compound; symmetry; functional; n(Cu 3d) per atom summed over filled states; centroid of the occupied Cu 3d PDOS (E_F = 0) [eV]; n(Al 3p) per atom summed over filled states; centroid of the occupied Al 3p PDOS (E_F = 0) [eV]
MgCu5Al7; Imm2; r2SCAN meta-GGA; 9.7; -4.08; 2.5; -4.18